We ran binary-encounter-Bethe (BEB) theory on G0W0 levels//ωB97X-D3(BJ) on gaseous TeF2 (name: tellurium difluoride) (remark: not checked against measurements) and found that its position of the maximum in the electron ionisation cross-section is 84 eV. We ran binary-encounter-Bethe (BEB) theory on G0W0 levels//ωB97X-D3(BJ) on gaseous InCl(NEtMe) (name: chloro(ethylmethylamido)indium) (remark: not checked against measurements) and found that its position of the maximum in the electron ionisation cross-section is 71 eV. We ran binary-encounter-Bethe (BEB) theory on G0W0 levels//ωB97X-D3(BJ) on gaseous AlFCl (name: chlorofluoroaluminium) (remark: not checked against measurements) and found that its position of the maximum in the electron ionisation cross-section is 73 eV. We ran binary-encounter-Bethe (BEB) theory on G0W0 levels//ωB97X-D3(BJ) on gaseous ZnH(OiPr) (name: hydrido(isopropoxo)zinc) (remark: not checked against measurements) and found that its position of the maximum in the electron ionisation cross-section is 83 eV. When gaseous XeF (name: xenon monofluoride) is calculated with binary-encounter-Bethe (BEB) theory on G0W0 levels//ωB97X-D3(BJ) (remark: not checked against measurements), the position of the maximum in the electron ionisation cross-section is 78 eV. When gaseous SnCl4(py) (name: tetrachloro(pyridine)tin) is calculated with binary-encounter-Bethe (BEB) theory on G0W0 levels//ωB97X-D3(BJ) (remark: not checked against measurements), the position of the maximum in the electron ionisation cross-section is 70 eV. We ran binary-encounter-Bethe (BEB) theory on G0W0 levels//ωB97X-D3(BJ) on gaseous SnCl4(NCMe) (name: (acetonitrile)tetrachlorotin) (remark: not checked against measurements) and found that its position of the maximum in the electron ionisation cross-section is 69 eV. When gaseous Cd(OH) (name: hydroxocadmium) is calculated with binary-encounter-Bethe (BEB) theory on G0W0 levels//ωB97X-D3(BJ) (remark: not checked against measurements), the position of the maximum in the electron ionisation cross-section is 86 eV. We ran binary-encounter-Bethe (BEB) theory on G0W0 levels//ωB97X-D3(BJ) on gaseous InHCl2 (name: dichlorohydridoindium) (remark: not checked against measurements) and found that its position of the maximum in the electron ionisation cross-section is 71 eV. We ran binary-encounter-Bethe (BEB) theory on G0W0 levels//ωB97X-D3(BJ) on gaseous S(NEtMe)2 (name: bis(ethylmethylamido)sulfur) (remark: not checked against measurements) and found that its position of the maximum in the electron ionisation cross-section is 72 eV. When gaseous Ge(vinyl)4 (name: tetravinylgermane) is calculated with binary-encounter-Bethe (BEB) theory on G0W0 levels//ωB97X-D3(BJ) (remark: not checked against measurements), the position of the maximum in the electron ionisation cross-section is 68 eV. We ran binary-encounter-Bethe (BEB) theory on G0W0 levels//ωB97X-D3(BJ) on gaseous PF2Br (name: bromodifluorophosphine) (remark: not checked against measurements) and found that its position of the maximum in the electron ionisation cross-section is 81 eV.